Computed values

compound & symmetry & system & functional & bulk modulus B$_0$ [GPa] \\
\hline
TiSnPt$_2$S$_8$ & C2/m, monoclinic & - & PET-OMAD-S+D3(BJ) (machine-learned potential) & 51 \\
Zr$_2$GeAs$_3$ & P$\bar{4}$m2, tetragonal & - & PET-MAD-S 1.6 (machine-learned potential) & 96 \\
Na$_2$CdGeO$_4$ & I$\bar{4}$, tetragonal & - & PBEsol & 67 \\
V$_2$Pd$_2$GeSi & Pmc2$_1$, orthorhombic & in the unit cell of Ta$_2$Pd$_2$GeSi & PET-OMat-S (machine-learned potential) & 117 \\